Calculated properties

a WTiO4(100) slab (space group P21212) (slab thickness = 9.3 Å) was studied in HSE06, where its computed band gap equals 0.9 eV.
Within r²SCAN, Zn replacing Mn (ZnMn) in CrMnPd6 (space group P4/mmm) (1 out of 4) is found to have a substitution energy of 0.1 eV.
A B dopant on a Zn site in orthorhombic zinc silicon nitride (1 out of 8) was studied in PET-OMat-S (machine-learned potential), where its substitution energy equals 1.5 eV.
an IrCo3Ni(11-20) slab (space group R3m) (slab thickness = 6.4 Å) was studied in MACE-MPA-0 (machine-learned potential), where its surface energy equals 2.4 J/m2.
Within r²SCAN, a neutral Ni vacancy (VNi) (site 2 of 2) in CuNi2TeO6 (space group R3) (supercell size: 40 atoms) (remark: doubtful) is found to have a mean outward shift of the defect site's first shell of neighbours of 0.109 Å and a largest shift of a host atom of 0.183 Å.
Within r²SCAN+SOC, TiNb3C2P2 (space group P3m1) is found to have a density of states within about 0.4 eV of the Fermi level of 0.276 states/eV per atom.
Within BLYP, Sn replacing vanadium (Sn_V) (7-fold site) in V5S4 (space group I4/m) (1 out of 15) is found to have a density of states within about 0.4 eV of the Fermi level of 0.731 states/eV per atom.
Within PET-OMat-S (machine-learned potential), ordered MgSe0.5Te0.5 (space group I-42d) is found to have an elastic constant C44 of 19.44 GPa, a Poisson's ratio (Hill average) of 0.348, a longitudinal speed of sound in a polycrystal of 4.107 km/s, a transverse speed of sound in a polycrystal of 1.981 km/s and an elastic Debye temperature of 212.1 K.
Within WC, Ni replacing Co (NiCo) (next to 2 Cu and 6 Sn) in Co2AuCu3Sn6 (space group P312) (1 out of 6) is found to have a density of states within about 0.4 eV of the Fermi level of 0.518 states/eV per atom.
Within optB88-vdW, As replacing Ge (AsGe) in Hf3Ru4Ge (space group Pmmm) (1 out of 4) (remark: doubtful: it includes the strain energy of another functional's geometry) is found to have a substitution energy of 0.5 eV.
Within HSE06, HgMoIr2 (space group P4/mmm) is found to have a computed band gap of 0.0 eV.
Within PBEsol, Pt2NiSi4 (space group R-3m) is found to have a volume of 15 Å³/atom.
Within PBEsol, the (010) surface of Ti3AuAl2 (space group Cmmm) (17.6 Å film) is found to have a density of states within about 0.2 eV of the Fermi level of 1.169 states/eV per atom.
Within r²SCAN, a K2TlVSe4(001) slab (space group I-42m) (slab thickness = 11.4 Å) is found to have a mean distance to the nearest neighbour of 2.605 Å, a distance between the film's outermost nuclei of 10.39 Å and a shortest distance between two atoms of 2.245 Å.
A neutral Mg vacancy (VMg) in LiMgBN2 (space group I-4m2) (pure-element reservoirs, 45-atom supercell) was studied in PBEsol (remark: doubtful), where its defect formation energy equals 6.6 eV.
a SrCaGe(110) slab (space group F-43m) (slab thickness = 10.4 Å) was studied in r²SCAN, where its surface energy equals 0.7 J/m2.
Within r²SCAN, Pd replacing Cu (PdCu) in Zr2CuP (space group Amm2) (1 out of 7) is found to have a lattice constant a of 3.690 Å, a lattice constant b of 3.721 Å, a lattice constant c of 10.05 Å, a mean distance from the doped site to its 2 nearest neighbours of 2.440 Å and a change in volume per atom of 0.939 %.
Within PBEsol, a Sc6CN2(100) slab (space group C2/m) (slab thickness = 20.6 Å) is found to have a work function of 2.8 eV.
Within r²SCAN, As replacing Mo (AsMo) in hexagonal MoSi2 (1 out of 9) is found to have a lattice constant a of 4.644 Å, a lattice constant c of 6.583 Å, a mean distance from the doped site to its 10 nearest neighbours of 2.701 Å and a change in volume per atom of 2.671 %.
HfTa4Ir5 (space group P4/mmm) was studied in PET-OMat-S (machine-learned potential), where its bulk modulus equals 249 GPa.
Within r²SCAN, a Sc2Co2Si(100) slab (space group Immm) (slab thickness = 7.5 Å) is found to have a mean distance to the nearest neighbour of 2.386 Å, a distance between the film's outermost nuclei of 5.678 Å and a shortest distance between two atoms of 2.251 Å.
I replacing Se (ISe) (site 2 of 4) in TaMo4S6Se4 (space group Cm) (1 out of 8) was studied in rVV10, where its substitution energy equals 0.4 eV.
The (110) surface of Cs2MnCl6 (space group Fm-3m) (3.6 Å film) was studied in r²SCAN, where its electron affinity equals 5.2 eV.
SrAgAuSnS4 (space group C2) was studied in AM05, where its hole mass (harmonic mean over directions) equals 0.380 m_e and its energy of mixing from SrAu2SnS4 and SrAg2SnS4 in the I222 structure equals 2.715 meV/atom.
N replacing O (NO) (site 4 of 4) in hexagonal GdInO3 (1 out of 18) was studied in PBE0 (remark: doubtful), where its computed widest gap near the Fermi level equals 3.205 eV.
Within HSE06, a CsCrTe2(11-20) slab (space group R-3m) (slab thickness = 8.3 Å) is found to have a largest spin moment on one atom of 3.603 μB.
The (001) surface of Cu7GaAl4 (space group P-1) (6.3 Å film) was studied in HSE06, where its work function equals 4.5 eV.
Within PBEsol, RhAl5 (space group I4/mcm) is found to have a density of states within about 0.4 eV of the Fermi level of 0.339 states/eV per atom.
Within PBEsol, Sc4CPb2 (space group I4/mmm) (remark: doubtful: it relaxed to a cell whose proportions differ from the given one's by over 8%) is found to have a volume of 21 Å³/atom.
Within PBEsol, a neutral Ta vacancy (next to 12 Co, 2 Nb and 2 Ta) in TiTa2NbCo8 (space group Pmm2) (24-atom cell) is found to have a density of states within about 0.4 eV of the Fermi level of 1.414 states/eV per atom, a net spin moment of the cell of 0.001 μB and a largest spin moment on one atom of 0.000 μB.
Within r²SCAN-L, a Ca8Mg2Rh(001) slab (space group C2/m) (slab thickness = 13.4 Å) is found to have a density of states within about 0.2 eV of the Fermi level of 0.957 states/eV per atom.
Within r²SCAN+D3(BJ), a neutral Se interstitial in Al2Se5 (space group C2/m) (35-atom cell) is found to have a largest shift of a host atom of 0.644 Å.